With r2SCAN, we obtain for orthorhombic CoNiB [Fdd2, orthorhombic] (remark: doubtful: it includes the strain energy of another functional's geometry) a heat of formation of -0.13 eV per atom. With r2SCAN, we obtain for Y3Co2 [P-3m1] a heat of formation of 0.04 eV per atom. With MS0, we obtain for HfTiRu [Cmcm] (remark: doubtful: it includes the strain energy of another functional's geometry) a heat of formation of -0.53 eV per atom. With vdW-DF-C09, we obtain for an ultrathin sheet of rhombohedral Hf2TaSe6 [R-3, rhombohedral] (1-layer slab) (remark: doubtful: it includes the strain energy of another functional's geometry) a heat of formation of -1.05 eV per atom. Calculations on tetragonal Cr4Fe5 [I4/mmm, tetragonal] with OFR2 (remark: doubtful: it includes the strain energy of another functional's geometry) yield a heat of formation of 0.09 eV per atom. Calculations on monoclinic PdCoNiAuIn6 [Pm, monoclinic] with PBEsol yield a heat of formation of -0.20 eV per atom. Calculations on monoclinic Sn4Ge6S2Te7Se [Pm, monoclinic] with r2SCAN (remark: doubtful: it includes the strain energy of another functional's geometry) yield a heat of formation of -0.13 eV per atom. Calculations on TaW7As8 [Cm] with PBEsol yield a heat of formation of -0.07 eV per atom.